Calculated properties

| compound | case | theory | remark | d_min(Cu–Cu) [Å] | longest Cu–Cu bond length [Å] | interatomic distance of the Cu-Si bond (substrate to adsorbate) [Å] |
|---|---|---|---|---|---|---|
| bare Cu(111) | surface Cu atom (bonded to 9 Cu, and to Si of the adsorbate; level with the adsorbate-free surface's top heavy atom; one of 2 alike) beside the adsorbed product of the step SiH3(NiPr2) → SiH3* + NiPr2*, coverage 1.14 per nm² | r²SCAN+rVV10 | the product may have lower forms | 2.48 | 2.56 | 2.44 |